Calculated properties

When O on As's site next to O on As's site in zinc-blende AlAs in F-43m (charge +2, atom: O with 3 Al at 1.89 to 1.93 Å, part of the defect) is calculated with r²SCAN, the ground-state partial charge on oxygen from Bader analysis is -1.72 e.

We ran harmonic transition-state theory on r2SCAN+rVV10//rev-vdW-DF2 on the CCHCHCO* fragmentation step giving CHCHC* + CO* on an Ir(100) slab (remark: the same calculation in rev-vdW-DF2 missed its lab check on barriers) and found that its log10 k_fwd (s⁻¹) at 200 °C is 5.7, its log10 k_fwd (s⁻¹) at 300 °C is 7.1, its log10 k_fwd (s⁻¹) at 400 °C is 8.0 and its log10 of the reverse rate constant in s⁻¹ at 300 °C, per site at unit coverages is -1.5.

When Ir on Zr's site in monoclinic ZrO2 in P21/c (charge +2, spin 3/2, about C1 symmetry, nucleus: Zr with 7 O at 2.04 to 2.25 Å, 3.23 Å from the atom with the most spin) is calculated with PBEsol on HSE06 geometries (remark: not checked against measurements), the quadrupole interaction constant eQV_zz/h for zirconium-91 is 21.2 MHz.

When the aqueous half-reaction [Cu(C6H5O)(H2O)5]⁺ + e⁻ ⇌ [Cu(C6H5O)(H2O)] + 4 H2O (ligand, in any protonation state: phenolate) is calculated with PBE0-D3(BJ)/SMD//B3LYP-D4 with no outer waters and a literature proton hydration energy (remark: the same calculation in ωB97M-V/SMD missed its lab check; the method's mean absolute error on like measurements is 0.38 V), the standard half-cell reduction potential versus SHE is 0.48 V.

We ran HSE06 on r2SCAN geometries on an O atom (bonded to 3 Ga; 2.53 Å from the defect) at an O vacancy holding one H (charge -1; as H on metal; the missing O was bonded to 1 In and 2 Ga; nearest metals Ga at 1.3 Å, Ga at 2.0 Å, In at 2.2 Å, Ga at 3.5 Å and Ga at 3.6 Å) in amorphous indium gallium oxide with an atomic In:Ga ratio of 1:5 (remark: such values missed their lab check; a learned potential made the glass; metals trap two of the electrons, and in HSE06 such forms are almost never as stable as charge +1) and found that its ¹⁷O QCC (C_Q) is 4.63 MHz.

We ran r2SCAN+rVV10 on the band of the rock of CH3 bonded to O (2 modes per cell) at the reacting site after the step O-H* + SiMe3(OMe) → O-SiMe2(OMe)* + CH4 on α-cristobalite SiO2(101) with 4.9 single silanols per nm² (1.6 nm² cell) (remark: such values missed their lab check in r2SCAN+rVV10; the product may have lower forms) and found that its intensity-weighted band center in the harmonic approximation is 1195 cm-1 and its harmonic frequency with H replaced by D is 928 cm-1.

When the reaction CH3* + H* → CH4(g) (recombinative desorption) at two bonded surface atoms (Al-CH3 and As-H) on otherwise adsorbate-free GaAs(110) surface (1.35 nm² surface cell) is calculated with r2SCAN+rVV10, the Bader net atomic charge on the reacting As atom, transition state is -0.67 e, the Bader net atomic charge on the reacting Al atom, transition state is 2.13 e, the Bader net atomic charge on the reacting H atom, transition state is -0.12 e and the Bader net atomic charge on the reacting C atom, transition state is -0.62 e.

We ran RPBE at r2SCAN's lattice on germanium incorporated on the silicon sublattice paired with phosphorus incorporated on the silicon sublattice (Ge_{Si}–P_{Si}) in 4H-silicon carbide (4H structure, net charge +1, Cs-symmetric geometry) and found that its interatomic distance d_P–C from the defect P, averaged over 4 adjacent C atoms is 1.819 angstrom.

When tantalum incorporated on the cadmium sublattice (Ta_{Cd}) in Mg3CdTe4 in P-43m, No. 215 (alloy with an ordered atomic arrangement) is calculated with r2SCAN+rVV10 with HSE06 band edges, the lowest thermodynamically stable charge state is 0.00 e.

We ran PBE0-D3(BJ)/SMD//B3LYP-D4 on Si-H bond scission in Si(OSiH3)2(SiH3)-H by HF2⁻ with NH4⁺ in aqueous solution (model of silicon's native oxide) (explicit solvation by 3 extra waters, 1 molar etchant in preassociated form, associative channel) (remark: this method missed its lab check) and found that its G_rel of the reactant complex (RC) at 25 °C, with the infinitely separated reactants set to zero is 34.0 kJ/mol, its G(TS1) − G(separated reactants) for Si–F formation at 25 °C is 52.2 kJ/mol, its G(adduct intermediate) − G(separated reactants) at 25 °C is 39.6 kJ/mol, its free energy of the second transition state (Si–H bond breaking and hydrogen transfer) with respect to the isolated reactants at 25 °C is 59.9 kJ/mol and its free energy of the product complex with respect to the isolated reactants at 25 °C is -70.8 kJ/mol.

We ran RPBE ΔSCF on r2SCAN+rVV10 geometries on a surface Ta atom (bonded to H and 3 N, and to O of the adsorbate; level with the adsorbate-free surface's top heavy atom) beside reacted acetic acid (split into C2H3O (on Ta), O (on Ta) and H (on Ta)) on bare θ-TaN(0001), ending in Ta (adsorbed at an areal density of 1.12/nm²) (remark: its lab check passed, but had no case like this; the surface is metastable, as it has a lower form; its calibration, in a metal, may not carry over; other products may be lower) and found that its Ta 4f7/2 binding energy (referenced to the Fermi level, calibrated to one measured line) is 23.06 eV.

When W(CH3)6(g) + 3 N2H4(g) → W(s) + 6 HCN(g) + 12 H2(g) is calculated with optB88-vdW//rev-vdW-DF2 (remark: this method missed its lab check, putting depositions too far uphill), the reaction energy (electronic) is 5.93 eV, the ΔG at 200 °C with each gas at 1 bar is -5.45 eV, the ΔG at 300 °C with each gas at 1 bar is -7.26 eV and the ΔG at 400 °C with each gas at 1 bar is -9.10 eV.

We ran r²SCAN on Ir on Ga's site in zinc-blende GaP in F-43m (net spin 3 μB at charge -1 and 2 μB at charge -2) (remark: the spin is unsure; such values missed their lab check) and found that its emission bandwidth at 0 K for hole capture by a center of charge -2 is 0.14 eV.

When an O atom (neighbours Ga at 1.81 Å (which has 4 O), Ga at 1.96 Å (5 O), Ga at 2.00 Å (5 O)) in amorphous gallium zinc oxide with an atomic Ga:Zn ratio of 5:1 (defect-free quenched configuration #6, spectral broadening 1 eV, measured ZnO peak used as the energy calibration standard) is calculated with LAK with a full core hole on r2SCAN geometries (remark: such values missed their lab check; a learned potential made the glass), the X-ray absorption onset E_onset at the O K edge (0.25 Mb criterion) is 532.75 eV, the O K-edge XAS centroid (528–548 eV) is 538.87 eV, the oxygen K-edge absorption peak energy (1st of 3 peaks) is 534.5 eV, the photon energy of O K-edge absorption peak 2 of 3 is 540.6 eV and the O K-edge absorption peak energy (3rd of 3 peaks) is 544.3 eV.

We ran r²SCAN on a single O atom inserted into amorphous Ni50Zr50 (one simulation cell, top saddle of the lowest-energy percolating diffusion path, with Ni at 1.92 Å and Zr at 2.05, 2.09, 2.45 Å, ZPE neglected) (remark: not checked against measurements; for H in metallic glasses such barriers are mostly above the measured ones; a learned potential made the glass) and found that its permeability activation energy E_Φ per atom referenced to ³O2(g) is -3.62 eV and its diffusion activation energy is 1.65 eV.

When gaseous Ru(C2H4)(CO)2 (name: dicarbonyl(ethylene)ruthenium) is calculated with binary-encounter-Bethe (BEB) theory on Hartree-Fock orbitals with an ωB97M-V threshold (remark: not checked against measurements), the total electron-impact ionization cross section Q_ion(10 eV) is 0.464 Å².

We ran PBEsol on r2SCAN geometries on one impact of a neutral 50 eV Ar atom on bare (100) face of Ge with tilted dimers in p(2×2) periodicity (θ_i = 0° from the normal, aim point 0.1 Å off the topmost Ge, impact parameter b = 0.10 Å (top Ge) and 1.87 Å (Ge, 1.6 Å deep), T_slab = 0 K, at peak projectile force F_max) (remark: not checked against measurements; one trajectory, not a mean) and found that its potential energy U, with U = 0 for the slab at rest and the projectile infinitely far away is 30.34 eV.

When Ge on Al's site next to Li on Al's site in wurtzite AlN in P63mc (in its lowest form at each charge) is calculated with r²SCAN (remark: not checked against measurements), the minimum principal component of the elastic dipole tensor for q = 0 (positive = expansive) is 1.7 eV, the middle principal value of the elastic dipole tensor P_ij at q = 0 (positive = expands the crystal) is 6.1 eV and the highest principal component of the elastic dipole tensor, P_max (charge state 0, positive for expansion of the host) is 6.2 eV.

We ran rev-vdW-DF2 on the reaction CH2CCH2* → CH2CCH* + H* on Al-terminated NiAl(100) (remark: not checked against measurements) and found that its Δ_rE for separately adsorbed species is -0.18 eV.

We ran PBEsol on the Pt impurity on the (111) surface of copper (Cu) in Fm-3m, No. 225 (unreconstructed stepped (332) surface, 11.7 Å wide terraces, close-packed B steps with triangular microfacets, one first-layer Cu at the step bottom replaced by Pt every 7.6 Å along the step) and found that its height relative to the unrelaxed step edge is -2.00 angstrom, its lateral position relative to the bulk-terminated step edge (lower-terrace side positive) is 0.81 angstrom and its shortest platinum-copper distance is 2.51 angstrom.

When an O atom (bonded to 1 In, 1 Ga and 1 Zn; 3.60 Å from the defect) at interstitial H (charge -1; as a hydroxyl; nearest metals Zn at 2.3 Å, Zn at 2.4 Å, Zn at 2.5 Å, Zn at 2.6 Å and In at 2.8 Å) in amorphous In-Ga-Zn oxide (In:Ga:Zn = 2:1:3) is calculated with r²SCAN (remark: not checked against measurements; a learned potential made the glass; metals trap two of the electrons, and in HSE06 such forms are almost never as stable as charge +1; includes a lasting rearrangement of the glass; without the cell's charged background, about 0.2 eV higher per unit of positive charge; with the core hole its sign may differ), the initial-state oxygen 1s core-electron binding energy minus its mean value in the film without defects is -0.01 eV and the initial-state ΔBE(O 1s) vs. the same atom without the defect is -0.06 eV.

We ran PBEsol on r2SCAN geometries on cobalt diffusion via vacancies in niobium disilicide (NbSi2) in P6_222, No. 180 (substitutional on the Si site, paired with V_Si) (remark: not checked against measurements; activation energies built on it missed their lab check) and found that its diffusion barrier along [001] is 0.81 eV, its E_m (3D), upper bound is 1.10 eV and its highest transition-state energy among the impurity hops, referenced to the ground-state impurity–vacancy complex is 0.81 eV.

When diffusion of the pair of substitutional S and a vacancy on Al sites along the (211) twin boundary in θ-CuAl2 is calculated with PBEsol (remark: not checked against measurements), the E_segr vs the same defect in bulk CuAl2 (<0 = bound) is -0.57 eV.

When oxygen incorporated on the nitrogen sublattice paired with oxygen incorporated on the nitrogen sublattice (O_{N}–O_{N}) in hexagonal boron nitride (at the measured lattice, charge -1, spin 1/2, about C1 symmetry, nucleus: N with 3 B at 1.40 to 1.45 Å, 2.39 Å from the atom with the most spin) is calculated with DD-PBE0 on HSE06 geometries (remark: the sign means little, as η is near 1), the ¹⁴N NQCC is -0.57 MHz.